First-principles data

An O atom (bonded to 2 In and 2 Zn; 2.61 Å from the defect) at an O vacancy holding one H (charge +1; as H on metal; the missing O was bonded to 1 In and 2 Zn; nearest metals Zn at 1.9 Å, Zn at 1.9 Å, In at 2.8 Å, Ga at 3.2 Å and Ga at 3.4 Å) in amorphous oxide with a metal composition of In:Ga:Zn = 1:1:2 was studied in r2SCAN (remark: not checked against measurements; a learned potential made the glass; without the cell's charged background, about 0.2 eV higher per unit of positive charge; with the core hole its sign may differ), where its initial-state contribution to the O 1s binding energy shift from the average over O atoms in the defect-free film equals -0.19 eV and its defect-induced initial-state shift in the O 1s binding energy of the same atom equals -0.01 eV.
An O atom (bonded to 1 In, 1 Ga and 2 Zn; 3.51 Å from the defect) at interstitial H (charge +1; as a hydroxyl; nearest metals Zn at 2.3 Å, Zn at 2.4 Å, Zn at 2.8 Å, Zn at 2.9 Å and In at 2.9 Å) in amorphous oxide with a metal composition of In:Ga:Zn = 1:3:6 was studied in r2SCAN (remark: not checked against measurements; a learned potential made the glass; without the cell's charged background, about 0.2 eV higher per unit of positive charge; with the core hole its sign may differ), where its initial-state contribution to the O 1s binding energy shift from the average over O atoms in the defect-free film equals 0.60 eV and its defect-induced initial-state shift in the O 1s binding energy of the same atom equals 0.02 eV.